With r2SCAN+rVV10, we obtain for the band of the bend of OH bonded to Si (the highest in wavenumber of 3 such; one mode per cell) at the reacting site after the step Hf-O-H* + ZnEt2 → Hf-O-ZnEt* + C2H6 (earlier: HfCl4 binds at O-H and loses Cl as HCl, then H2O replaces the grafted group's Cl with OH, releasing HCl (three times)) on α-cristobalite SiO2(101) surface with 4.9 single silanol groups per nm² (computational cell 1.6 nm² in area) (remark: the product may have lower forms) a share of the named motion in the band of 80 %.

With LAK on r2SCAN geometries, we obtain for a Ga atom (bonded to 4 O; 3.30 Å from the defect) at interstitial H (charge -1; as a hydroxyl; nearest metals Ga at 2.4 Å, Zn at 2.5 Å, Zn at 2.7 Å, Ga at 3.2 Å and Ga at 3.2 Å) in amorphous gallium zinc oxide with an atomic Ga:Zn ratio of 2:1 (remark: such values missed their lab check; a learned potential made the glass; metals trap two of the electrons) a quadrupole coupling C_Q of ⁷¹Ga of -24.1 MHz.

Calculations on an ordered monolayer of the alkyne C6H10 (Si-H* + R-C≡CH → Si-CH=CHR*, R = butyl) on (110)-oriented silicon passivated with one hydrogen atom on each topmost atom with r2SCAN+rVV10 on rev-vdW-DF2 geometries (remark: this kind of calculation missed its lab check) yield a packing density with the lowest energy per molecule (out of 3.19 and 4.79) of 3.19 molecules/nm².

With DFT (r2SCAN), we obtain for an ordered alloy with S substituting for 1 of 16 Ru atoms in Ru (P6_3/mmc) (neutral Ru15S cell of symmetry Pm, in tension along [0001], other stresses relaxed) (remark: the cell distorts with no load, and only one orientation of that was followed) a distance between the Ru-S neighbours that the load stretches most (at 0% tensile strain) of 2.728 Å, a distance between the Ru-S neighbours that the load stretches most (at 1% tensile strain) of 2.778 Å, a distance between the Ru-S neighbours that the load stretches most (at 2.5% tensile strain) of 2.843 Å, a distance between the Ru-S neighbours that the load stretches most (at 5% tensile strain) of 2.948 Å, a distance between the Ru-S neighbours that the load stretches most (at 7.5% tensile strain) of 3.047 Å and a distance between the Ru-S neighbours that the load stretches most (at 8.8% tensile strain) of 3.099 Å.